DFT (LDA) gives a neutral vacancy on the germanium sublattice (VGe) (site 1 of 4) in copper germanium telluride [P1] (24-atom cell, from the pure elements) a defect formation energy of 0.69 eV.

AM05 predicts that neutral aluminum on the copper site (AlCu) in Ni₃CuAl₄ [Im3̄m] (32-atom cell, from the pure elements) (remark: doubtful: it includes the strain energy of another functional's geometry) has a defect formation energy of 1.07 eV.

PET-OMAD-S (machine-learned potential) predicts that a neutral boron interstitial defect (Bᵢ) in Ba₃Cu₄P₄ [P3̄m1] (33-atom cell, from the pure elements) has a defect formation energy of 0.26 eV.

mBEEF gives neutral aluminum on the antimony site (AlSb) (6-fold site) in In₅AlAs₃Sb₃ [Amm2] (24-atom cell, from the pure elements) (remark: doubtful: it includes the strain energy of another functional's geometry) a defect formation energy of 0.71 eV.

SOGGA predicts that a neutral Al vacancy (next to 8 Al and 4 V) in VMn2Al5 [I4/mmm] (32-atom cell, from the pure elements) (remark: doubtful: it includes the strain energy of another functional's geometry) has a defect formation energy of 1.96 eV.

hybrid DFT (HSE06) gives a neutral Ga vacancy in MgLaGa2Al [I-4m2] (25-atom cell, from the pure elements) (remark: doubtful: it includes the strain energy of another functional's geometry) a defect formation energy of 0.85 eV.

DFT-PBEsol predicts that a neutral Se vacancy (site 3 of 3) in Zn4SSe3 [P3m1] (32-atom cell, from the pure elements) has a defect formation energy of 3.54 eV.

DFT (r2SCAN) gives a neutral vacancy on the potassium sublattice (VK) in K₂TaSnO₆ [Fm3̄m] (30-atom cell, from the pure elements) a defect formation energy of 5.36 eV.

hybrid DFT (HSE06) gives a neutral Ge vacancy (next to 4 Si) in SiGe [R3] (32-atom cell, Si-rich) (remark: doubtful: it includes the strain energy of another functional's geometry) a defect formation energy of 2.41 eV.

vdW-DF-cx gives a neutral lithium interstitial defect (Liᵢ) in YSc₅InN₇ [Cm] (28-atom cell, from the pure elements) (remark: doubtful: it includes the strain energy of another functional's geometry) a defect formation energy of 2.47 eV.

DFT (r2SCAN) gives neutral copper on the selenium site (CuSe) (site 1 of 3) in Ba₂ThCu₂Se₅ [C2/m] (30-atom cell, from the pure elements) a defect formation energy of 4.34 eV.

DFT-PBEsol predicts that neutral iridium on the indium site (IrIn) (12-fold site) in Sc₂IrPtIn₄ [Amm2] (24-atom cell, from the pure elements) has a defect formation energy of 0.58 eV.